First-principles data

According to HSE, a zirconium–silicon defect pair (Zr_Al–Si_Al) in α-Al₂O₃ [R3̄c, no. 167] (charge -1, spin 1/2, about C1 symmetry, nucleus: O with 2 Al at 1.73 to 1.74 Å and 1 Zr at 2.10 Å, 2.1 Å from the atom with the most spin) (remark: this charge is never the stable one) has a ¹⁷O principal hyperfine coupling constant (smallest in magnitude) of 3.83 MHz, a principal component of A(¹⁷O) with the second-largest magnitude of 4.38 MHz, a largest-magnitude principal value of the ¹⁷O hyperfine tensor of -11.8 MHz and a core contribution to the ¹⁷O Fermi contact term of 2.45 MHz.
At the HSE level, a lithium–lutetium defect pair (Liᵢ–Lu_Hf) in m-HfO₂ (charge +1, spin 1/2, about C1 symmetry, nucleus: O with 3 Hf at 2.05 to 2.15 Å, 2.7 Å from the atom with the most spin) shows a ¹⁷O principal hyperfine coupling constant (smallest in magnitude) of 0.91 MHz, a principal component of A(¹⁷O) with the second-largest magnitude of 1.13 MHz, a largest-magnitude principal value of the ¹⁷O hyperfine tensor of -23.1 MHz and a core contribution to the ¹⁷O Fermi contact term of 6.70 MHz.